DFT results

Crystal  Symmetry  Theory  Remark  Energy of formation [eV per atom]
LiAl2TaO6  R-3  LDA  doubtful: it includes the strain energy of another functional's geometry  -3.10
RbSbF4  C2  SevenNet-0 (machine-learned potential)  -  -2.54
Pt₄AgPdGe₂  No. 8  r2SCAN  doubtful: it includes the strain energy of another functional's geometry  -0.26
LuCo₂Ni  No. 123  r2SCAN  doubtful: it relaxed to a cell whose proportions differ from the given one's by over 8%  -0.07